DFT results

According to HSE06, substitutional defect Cd_Sn in an unsupported 1T-SnSe2 sheet one monolayer thick (remark: such sites, shapes and spins missed their lab check) has a M_tot (spin only, q = -2) of 0.0 Bohr magnetons, a nearest-neighbour Cd–Se distance in charge state -2 of 2.82 Å and a Bader charge on Cd (q = -2) of 0.88 e.
According to ωB97M-V//ωB97X-D3(BJ), gaseous BFI (name: fluoroiodoboron) (remark: not checked against measurements) has an IP_vert of 8.62 eV, an EA_v of 1.06 eV, an EA (adiabatic) of 2.11 eV and a vertical detachment energy of the anion of 3.09 eV.
According to LC-ωPBE-D3(BJ)/SMD//B3LYP-D4, the aqueous cleavage of the Si-H bond of Si(SiH3)3-H (a cluster model of silicon) by water (helped by ethylenediamine) (3 further explicit waters, etchant at 1 mol/L, associative path) (remark: this method missed its lab check; the change with temperature is unreliable) has a decadic logarithm of the Eyring–Polanyi rate per bond in s⁻¹ at 80 °C with etchant at 1 mol dm⁻³ of -1.8.
According to LAK on r2SCAN geometries, an In atom (neighbours O at 2.05, 2.08, 2.12 and 2.33 Å; nearest metal In at 3.26 Å; 2.1 Å from the defect) with the most spin in its sphere at an O vacancy holding one H (charge 0; as H on metal; the missing O was bonded to 3 In; nearest metals In at 1.6 Å, In at 2.1 Å, In at 2.4 Å, In at 3.1 Å and In at 3.8 Å) in amorphous In2O3 (remark: a learned potential made the glass; this form is never the stable one in HSE06) has a s-projected atomic spin population (PAW sphere) of 0.056 electrons, an atomic p spin population (PAW sphere) of 0.064 electrons and a d contribution to the atomic spin moment inside the PAW sphere of 0.007 electrons.
According to DD-PBE0, a substitutional nitrogen impurity (N_O) in an amorphous oxide of In and Ga in the atomic ratio 1:1 (at an O site originally bonded to Ga at 1.88 Å, Ga at 1.90 Å, In at 2.18 Å, Fermi level at the conduction band minimum, against ½N2 and ½O2) (remark: a learned potential made the glass; not checked against measurements, and a related check on crystals missed; one site in one model; may include the glass's own relaxation) has a charged-state formation energy (q = +1) of 5.17 eV and a charged-state formation energy (q = -1) of 3.13 eV.
According to r2SCAN+rVV10, tetragonal (P42/nmc) Hf0.5Zr0.5O2 with Gd on 12.5% of the cation sites and compensating vacancies on 3.12% of the O sites (clamped to the polar phase's (111) plane at -2% biaxial strain, in its own lowest orientation, one quasi-random Hf14Zr14Gd4O62 cell) (remark: not checked against measurements; the tetragonal cell is distorted, and is tetragonal only on average; nearer to cubic than to tetragonal) has a pseudocubic short-axis length of 5.099 Å, an intermediate pseudo-cubic cell parameter of 5.122 Å and a longest pseudocubic lattice parameter of 5.135 Å.
At the CCSD(T)//ωB97X-D3(BJ) level, the gas-phase dissociative electron attachment e⁻ + BFBr2 → BFBr + Br⁻ (remark: not checked against measurements) shows a thermochemical threshold Eth(0 K) of 1.01 eV.
According to r2SCAN, a Ga atom (bonded to 4 O; 2.56 Å from the defect) at interstitial H (charge -1; as a hydroxyl; nearest metals Zn at 2.4 Å, Zn at 2.5 Å, Zn at 2.6 Å, Ga at 2.6 Å and Zn at 3.0 Å) in amorphous InGaZnO_x (In/Ga/Zn molar ratio 1/3/6) (remark: such values missed their lab check; a learned potential made the glass; metals trap two of the electrons, and in HSE06 such forms are almost never as stable as charge +1; includes a lasting rearrangement of the glass) has a C_Q (e²qQ/h) of ⁷¹Ga of 15.8 MHz and an EFG asymmetry parameter η of 0.73.